First-principles data

crystal & system & functional & remark & result \\
\hline
am-InGaZnO4 & O atom (bonded to 3 In and 1 Ga at 1.93 to 2.26 Å), defect-free quenched configuration #8 & HSE06 on r2SCAN geometries & such values missed their lab check; a learned potential made the glass & C_Q(¹⁷O) -2.15 MHz \\
amorphous phase of In-Ga-Zn-O with 2:1:3 cation stoichiometry & O atom (bonded to 1 In and 2 Zn at 1.84 to 2.09 Å), defect-free quenched configuration #2 & DFT (r2SCAN) & such values missed their lab check; a learned potential made the glass & C_Q(¹⁷O) 5.56 MHz; asymmetry parameter η of the electric field gradient tensor 0.47 \\
amorphous In-Ga-O with In:Ga = 1:1 & O atom (bonded to 1 In and 2 Ga at 1.85 to 2.19 Å), defect-free quenched configuration #1 & LAK on r2SCAN geometries & such values missed their lab check; a learned potential made the glass & C_Q(¹⁷O) 5.58 MHz \\
amorphous phase of In-Ga-Zn-O with 3:1:2 cation stoichiometry & O atom (bonded to 3 In and 1 Zn; 3.07 Å from the defect) at an O vacancy holding two H (charge +2; as one H on metal and a hydroxyl; the missing O was bonded to 2 In, 1 Ga and 1 Zn; nearest metals In at 2.0 Å, In at 2.2 Å, Ga at 2.2 Å, Zn at 2.9 Å and Ga at 3.4 Å) & LAK on r2SCAN geometries & such values missed their lab check; a learned potential made the glass & C_Q(¹⁷O) 2.87 MHz \\
am-Ga2O3 & O atom (bonded to 3 Ga; 2.70 Å from the defect) at an O vacancy holding one H (charge -1; as H on metal; the missing O was bonded to 3 Ga; nearest metals Ga at 1.1 Å, Ga at 1.6 Å, Ga at 2.5 Å, Ga at 3.1 Å and Ga at 3.4 Å) & LAK on r2SCAN geometries & such values missed their lab check; a learned potential made the glass; metals trap two of the electrons, and in HSE06 such forms are almost never as stable as charge +1 & C_Q(¹⁷O) 5.39 MHz \\
amorphous phase of In-Ga-Zn-O with 2:1:1 cation stoichiometry & O atom (bonded to 1 In and 2 Ga; 2.82 Å from the defect) at an O vacancy holding two H (charge 0; as two H on metals; the missing O was bonded to 3 In and 1 Zn; nearest metals In at 2.0 Å, In at 2.2 Å, In at 2.3 Å, Zn at 3.1 Å and Ga at 3.6 Å) & LAK on r2SCAN geometries & such values missed their lab check; a learned potential made the glass & C_Q(¹⁷O) 4.33 MHz \\
amorphous phase of In-Ga-Zn-O with 2:2:1 cation stoichiometry & O atom (bonded to 1 In, 1 Ga and 1 Zn; 2.51 Å from the defect) at interstitial H (charge +1; as a hydroxyl; nearest metals Zn at 2.3 Å, In at 2.5 Å, Zn at 2.6 Å, In at 2.6 Å and In at 2.8 Å) & DFT (r2SCAN) & such values missed their lab check; a learned potential made the glass & C_Q(¹⁷O) 5.43 MHz; asymmetry parameter η of the electric field gradient tensor 0.33 \\
amorphous phase of In-Ga-Zn-O with 1:1:2 cation stoichiometry & O atom (bonded to 2 In and 2 Zn at 1.97 to 2.18 Å), defect-free quenched configuration #1 & HSE06 on r2SCAN geometries & such values missed their lab check; a learned potential made the glass & C_Q(¹⁷O) -1.26 MHz \\
amorphous phase of In-Ga-Zn-O with 5:1:3 cation stoichiometry & O atom (bonded to 2 In and 1 Ga; 3.79 Å from the defect) at an O vacancy holding one H (charge +1; as H on metal; the missing O was bonded to 3 In and 1 Zn; nearest metals Zn at 1.6 Å, In at 2.1 Å, In at 2.6 Å, Zn at 3.0 Å and In at 3.0 Å) & DFT (r2SCAN) & such values missed their lab check; a learned potential made the glass & C_Q(¹⁷O) 3.66 MHz; asymmetry parameter η of the electric field gradient tensor 0.66 \\
amorphous In-Ga oxide (In:Ga = 2:1) & O atom (of a hydroxyl; neighbours In at 2.08 Å (which has 4 O), In at 2.14 Å (6 O); H at 1.025 Å; 1.03 Å from the defect) at an O vacancy holding two H (charge +2; as one H on metal and a hydroxyl; the missing O was bonded to 3 In and 1 Ga; nearest metals In at 2.1 Å, Ga at 2.1 Å, In at 2.4 Å, In at 2.6 Å and In at 3.3 Å) & HSE06 on r2SCAN geometries & such values missed their lab check; a learned potential made the glass & C_Q(¹⁷O) 5.73 MHz; asymmetry parameter η of the electric field gradient tensor 0.20 \\
amorphous In-Ga-Zn oxide (In:Ga:Zn = 4:2:3) & O atom (bonded to 1 Ga and 2 Zn; 2.71 Å from the defect) at an O vacancy holding one H (charge -1; as H on metal; the missing O was bonded to 2 In and 1 Zn; nearest metals In at 1.7 Å, In at 2.1 Å, Zn at 2.1 Å, In at 3.4 Å and In at 3.5 Å) & HSE06 on r2SCAN geometries & such values missed their lab check; a learned potential made the glass; metals trap two of the electrons, and in HSE06 such forms are almost never as stable as charge +1 & C_Q(¹⁷O) 4.55 MHz \\
amorphous In-Ga-Zn oxide (In:Ga:Zn = 1:2:1) & O atom (bonded to 3 Ga at 1.82 to 2.06 Å), defect-free, quenched sample 3 & DFT (r2SCAN) & such values missed their lab check; a learned potential made the glass & C_Q(¹⁷O) 5.36 MHz; asymmetry parameter η of the electric field gradient tensor 0.46 \\